Calculated properties

| Formula | Symmetry | System | Theory | Result |
|---|---|---|---|---|
| CaLi₂Na₂P₂ | R3̄m, no. 166 | uniaxial strain ε = -1.6% along [11̄00] | PET-OMAD-S+D3(BJ) (machine-learned potential) | E_strained − E_unstrained 1.337 meV atom⁻¹; applied uniaxial stress (σ > 0 for tension) -1.521 GPa |
| delafossite CuO₂Sc | R3̄m, no. 166 | ε_biax = +1.5% in the (112̄0) plane | DFT-r2SCAN | E_strained − E_unstrained 6.014 meV atom⁻¹; mean in-plane normal stress in the tension-positive convention 4.978 GPa |
| Br₄I₂NbO₂Ta | Cm, no. 8 | uniaxial strain ε = +1.6% along [001] | r²SCAN+D3(BJ) | E_strained − E_unstrained 0.359 meV atom⁻¹; applied uniaxial stress (σ > 0 for tension) 0.245 GPa |
| copper aluminium disulphide | P6₃/mmc, no. 194 | uniaxial strain ε = +2.4% along [112̄0] | GAM | E_strained − E_unstrained 2.544 meV atom⁻¹; applied uniaxial stress (σ > 0 for tension) 1.879 GPa |